Computed values

* tetragonal HfAg₅ (space group P4/mmm): TM reflectance at 589 nm 76.12 %, refractive index at 589 nm 1.127, refractive index at 193 nm 1.027, extinction coefficient at 193 nm 1.425
* cubic CuHf (space group Pm3̄m): DFT (LDA) bulk modulus 154 GPa
* tetragonal YSb₂ (space group P4/nmm): DFT (PBEsol) volume 26.6 Å³/atom
* tetragonal HgMoO₄ (space group I4₁/a): hybrid DFT (HSE06) mean electron mass 0.57 m_e
* orthorhombic K₂CrSe₂ (space group Ibam): DFT (LDA) (remark: not the ground state) calculated band gap 0.00 eV
* rhombohedral Hf₂PtNiGe₂ (space group R3m): DFT (PBEsol) energy of formation -0.88 eV/atom
* C3H12GaN (space group R3m): HSE06+D3 (remark: doubtful: two programs disagree under rVV10) lowest optical phonon at the zone centre (negative if imaginary) -34.47 cm⁻¹
* cubic Cd₃HgTe₄ (space group Pm3̄m): DFT (PBEsol) volume 27.0 Å³/atom
* rhombohedral LiAuBr₂ (space group R3̄m): mBEEF energy of formation -0.98 eV/atom
* rhombohedral RbAuF₆ (space group R3̄m): DFT (LDA) (remark: doubtful: it includes the strain energy of another functional's geometry) energy of formation -1.58 eV/atom
* SiO2 (space group Cc), +0.75% biaxial strain in the (001) plane: DFT (r2SCAN) mean electron mass 0.56 m_e; vs experiment: SiO2 (amorphous): electron mass 0.5 m_e (film, tunnelling effective mass, thermally grown thin oxide, Fowler-Nordheim tunnelling)
* monoclinic Y₂Pt₆Al (space group C2/m), +0.75% isotropic strain within the (001) plane: DFT (r2SCAN) density of states within about 0.2 eV of the Fermi level 0.413 states/eV per atom, energy relative to the unstrained cell 1.845 meV/atom, mean in-plane stress, positive in tension 2.110 GPa